First-principles data

Calculations on the (101) surface of Nb5Ir4Rh in P4/mmm (8.4 Å film) with DFT (PBEsol) yield a γ_surf of 3.04 J m-2.
Calculations on the (100) surface of BaBF5 in Pmn21 (5.0 Å film) with r²SCAN+SOC (remark: doubtful: it includes the strain energy of another functional's geometry) yield a γ_surf of 0.28 J m-2.
With MACE-MPA-0 (machine-learned potential), we obtain for the (0 0 1) surface of PbTe4Y2 in C2/m (13.6 Å slab) a γ_surf of 0.59 J m-2.
Calculations on the (1 0 0) surface of As3Ba2Ta in Cmcm (6.4 Å slab) with r2SCAN meta-GGA yield a γ_surf of 0.64 J m-2.
With EAM (force field), we obtain for the (10-10) surface of TaMo5 in P-3m1 (11.6 Å film) a γ_surf of 2.49 J m-2.
With HSE06 hybrid DFT, we obtain for the (1 1 0) surface of AgBi2CuIn2 in F222 (4.8 Å slab) (remark: doubtful: it includes the strain energy of another functional's geometry) a γ_surf of 0.34 J m-2.
Calculations on the (110) surface of Mg3AgCu2 in P4/mmm (4.4 Å film) with MACE-MPA-0 (machine-learned potential) yield a γ_surf of 0.79 J m-2.
With PET-OMAD-S (machine-learned potential), we obtain for the (100) surface of MgRu2Ge2 in I4/mmm (4.2 Å film) a γ_surf of 1.68 J m-2.
With PET-OMat-S (machine-learned potential), we obtain for the (0 1 0) surface of CaRb2Se4Sn2 in C2/m (6.2 Å slab) (remark: doubtful: the cell's symmetry or starting geometry may have kept it from a lower structure) a γ_surf of 0.31 J m-2.
With HSE06 hybrid DFT, we obtain for the (1 0 1) surface of Ta5W4Zn in P4/mmm (12.7 Å slab) (remark: doubtful: it includes the strain energy of another functional's geometry) a γ_surf of 3.43 J m-2.
Calculations on the (1 1 0) surface of GaMnNiRh in F-43m (8.3 Å slab) with DFT (PBEsol) yield a γ_surf of 1.85 J m-2.
Calculations on the (1 0 0) surface of CoFeNi2Pt4 in I4/mmm (3.8 Å slab) with DFT (PBEsol) yield a γ_surf of 2.50 J m-2.
With r²SCAN+rVV10, we obtain for the (11-20) surface of Ir2NiRu3 in P3m1 (6.7 Å slab) (remark: doubtful: it includes the strain energy of another functional's geometry) a γ_surf of 3.67 J m-2.
Calculations on the (0 1 0) surface of Cd4SeTe4Zn in Cm (4.5 Å slab) with r²SCAN+D4 (remark: doubtful: it includes the strain energy of another functional's geometry) yield a γ_surf of 0.31 J m-2.
Calculations on the (100) surface of Fr2TaOCl5 in I4mm (10.6 Å film) with PET-MAD-S 1.6 (machine-learned potential) yield a γ_surf of 0.16 J m-2.
Calculations on the (1 0 0) surface of Na2NbO4Tl in I-42m (11.8 Å slab) with MACE-MPA-0 (machine-learned potential) yield a γ_surf of 0.44 J m-2.